DFT results

| Compound | Symmetry | Case | Theory | Result |
|---|---|---|---|---|
| MoWO6 | P4/n | -1% strain applied along the [100] axis | PBEsol | volume per atom 13 Å³/atom |
| Al3P2As | Pmm2 | - | HSE06@PBE | calculated smallest valence-to-conduction band gap at the same k-point 2.145 eV |
| ZnMgCl4 | C2/m | +2.4% biaxial strain parallel to (100) | PBE+D3(BJ) | longest Mg bond length in the first coordination shell 2.524 angstrom; strain perpendicular to the (100) plane -1.576 % |
| MoCr3 | Cmmm | - | PBE | calculated electronic band gap 0.0 eV |